DFT results

Cl on the W site at the (114)[11̄0] symmetric tilt grain boundary in C11b WSi₂, replacing tungsten 1.5 Å from the grain-boundary plane, one solute atom for every 0.82 nm²
functional: DFT-r2SCAN
remark: not checked against measurements; the solute relaxes over 1 Å off that site
segregation energy E_seg (zero: solute substituting in bulk WSi₂, negative: bound): -1.86 eV